Simulation summary

Formula & Case & Theory & Remark & log10 of the forward rate constant from the adsorbed state (s⁻¹) at 250 °C \\
\hline
methylated amorphous SiO2 (a model of SiOCH), with 2.8 Si-CH3 and 1.4 OH per nm² & reaction O-H* + SiH3Cl → O-SiH2Cl* + H2, 1.45 nm² cell, gas at 10 Pa & transition-state theory on ωB97M-V//r²SCAN+rVV10 & r2SCAN+rVV10 missed its lab check on sticking probabilities; one patch of a glass that a learned potential made; the slab may have a lower form; with estimated vibrations & -3.3 \\